We ran r2SCAN+U shifted to the HSE06 gap on Ni2Pt3O8 (space group C2/m, No. 12) and found that its long-wavelength index of refraction is 2.50, its optical dielectric constant is 6.23, its refractive index at 589 nm is 2.63, its static electronic birefringence is 0.214, its birefringence at 589 nm is 0.245 and its Vd is 13. When SrAgZn2Ge (space group Imm2, No. 44) is calculated with r²SCAN, the imaginary dielectric function ε2 (interband only) at 0.5 eV is 21, the imaginary dielectric function ε2 (interband only) at 0.75 eV is 19, the imaginary dielectric function ε2 (interband only) at 1 eV is 11, the imaginary dielectric function ε2 (interband only) at 1.25 eV is 14, the imaginary dielectric function ε2 (interband only) at 1.5 eV is 16 and the imaginary dielectric function ε2 (interband only) at 2 eV is 17. When Ca2Pd3GaGe4 (space group P-4m2) is calculated with r²SCAN, the wavelength of the reflectance dip is 470 nm and the reflectance R(λ_dip) is 40 %. We ran r2SCAN+rVV10 on C11H17CoNO7S2 (space group C2/c, No. 15) and found that its net magnetization is 0.1 μ_B/atom. We ran HSE on La2OSe2 (space group Pnma, No. 62) and found that its calculated energy gap is 2.6 eV. When La10In3As3 (space group P-62m, No. 189) is calculated with r²SCAN, the As quadrupolar coupling constant CQ (absolute value) is 41.8 MHz and the highest nuclear quadrupole resonance frequency of arsenic is 23.0 MHz. We ran r²SCAN on HoZnSn2 (space group P4/nmm, No. 129) and found that its Zn-site Vzz is -1.62 ×10²¹ V/m², its EFG asymmetry (Zn) is 0.00, its Zn quadrupolar coupling constant CQ (absolute value) is 4.79 MHz and its highest nuclear quadrupole resonance frequency of zinc is 1.44 MHz. When ordered Ba0.5Sr0.5Ag2 (space group Immm, No. 71) is calculated with r²SCAN, the unscreened Drude plasma energy is 4.24 eV, the smallest principal value of unscreened ħω_p is 3.51 eV, the ħω of the lowest plasmon is 7.88 eV, the −ε′/ε″ (633 nm) is 0.63, the solar absorptance of an opaque sample is 39 % and the visible transmittance T_vis at a film thickness of 10 nm is 40 %.